Simulation summary

| Compound | Symmetry | System | Method | Remark | Result |
|---|---|---|---|---|---|
| LuAgO | P4/nmm | - | HSE06 | - | highest zone-centre vibration of the computed cell 630.6 cm⁻¹ |
| RbScZnBr$_{4}$Cl$_{2}$ | C2 | - | PBEsol | - | highest zone-centre vibration of the computed cell 297.5 cm⁻¹; energy of mixing from RbScZnBr6 and RbScZnCl6 in the P312 structure 0.179 meV/atom |
| ordered Mg$_{0.5}$Zn$_{0.5}$Se | P-4m2 | - | PBEsol | - | highest zone-centre vibration of the computed cell 303.5 cm⁻¹; energy of mixing from ZnSe and MgSe in the F-43m structure 16.23 meV/atom |
| barium platinate | C2/m | - | PBEsol | - | highest zone-centre vibration of the computed cell 605.2 cm⁻¹ |
| Ba$_{2}$ZnP$_{2}$ | Ibam | - | PET-MAD-S 1.6+D3(BJ) (machine-learned potential) | - | highest zone-centre vibration of the computed cell 289.2 cm⁻¹ |
| Al$_{3}$InNP$_{3}$ | Cm | - | PBEsol | - | highest zone-centre vibration of the computed cell 675.6 cm⁻¹; energy of mixing from In4NP3 and Al4NP3 in the Cm structure -26.82 meV/atom |
| K2SiF2Cl4 | C2/m | - | PBEsol | - | highest zone-centre vibration of the computed cell 811.3 cm⁻¹ |
| rock-salt barium oxide | - | - | PBEsol | - | highest zone-centre vibration of the computed cell 168.1 cm⁻¹ |
| rhombohedral nickel trifluoride | R-3c | - | MACE-MPA-0 (machine-learned potential) | - | highest zone-centre vibration of the computed cell 399.7 cm⁻¹ |
| Ba$_{2}$SiGeSe$_{6}$ | C2 | - | r2SCAN | - | highest zone-centre vibration of the computed cell 463.2 cm⁻¹ |
| MoCo$_{3}$ | Pm-3m | - | SevenNet-l3i5 (machine-learned potential) | - | highest zone-centre vibration of the computed cell 307.5 cm⁻¹ |
| InGa$_{3}$S$_{2}$Se$_{4}$ | P1 | - | r2SCAN | - | highest zone-centre vibration of the computed cell 387.0 cm⁻¹; energy of mixing from Ga2SSe2 and In2SSe2 in the Imm2 structure 3.988 meV/atom |
| KNaLiAsS$_{4}$ | I-4 | - | optPBE-vdW | - | highest zone-centre vibration of the computed cell 379.6 cm⁻¹ |
| Sb$_{2}$Sc$_{2}$SeS$_{3}$Te$_{2}$ | Cm | - | rVV10 | - | highest zone-centre vibration of the computed cell 269.5 cm⁻¹; energy of mixing from SbScSe2Te and SbScS2Te in the Cm structure 18.66 meV/atom |
| Li3InAl2Se6 | I-4 | - | PBEsol | - | highest zone-centre vibration of the computed cell 395.0 cm⁻¹; hole mass (harmonic mean over directions) 0.553 m_e |
| inverse perovskite Ca$_{3}$PbO | - | - | PBEsol | - | highest zone-centre vibration of the computed cell 335.8 cm⁻¹ |
| Nb$_{2}$CoIr | P4/mmm | - | MACE-MPA-0 (machine-learned potential) | - | highest zone-centre vibration of the computed cell 240.9 cm⁻¹; energy of mixing from NbIr and NbCo in the P4/mmm structure 15.11 meV/atom |
| BeCd3Te4 | P-43m | - | HSE06 | - | highest zone-centre vibration of the computed cell 394.9 cm⁻¹ |
| AlInV$_{2}$O$_{8}$ | C2/m | - | PBEsol | - | highest zone-centre vibration of the computed cell 965.1 cm⁻¹; energy of mixing from InVO4 and AlVO4 in the Cmcm structure -4.376 meV/atom |
| Rb$_{2}$PdTe$_{2}$ | Immm | - | PBEsol | - | highest zone-centre vibration of the computed cell 201.8 cm⁻¹ |
| SrCaTi$_{2}$O$_{6}$ | Imm2 | - | r2SCAN+D3(BJ) | - | highest zone-centre vibration of the computed cell 839.3 cm⁻¹ |
| Zn3PbTe4 | P-43m | - | PBEsol | - | highest zone-centre vibration of the computed cell 162.9 cm⁻¹; energy of mixing from ZnTe and PbTe in the F-43m structure 89.02 meV/atom |
| As$_{2}$OSe$_{2}$ | C2/m | - | rVV10 | - | highest zone-centre vibration of the computed cell 599.2 cm⁻¹ |
| vanadium(II) chloride | C2/m | sheared by +3% between the [010] and [001] axes | PET-OMat-S+D3(BJ) (machine-learned potential) | doubtful: it relaxed to a cell whose proportions differ from the given one's by over 8% | highest zone-centre vibration of the computed cell 290.9 cm⁻¹; energy relative to the unstrained cell 0.398 meV/atom; shear stress 0.221 GPa |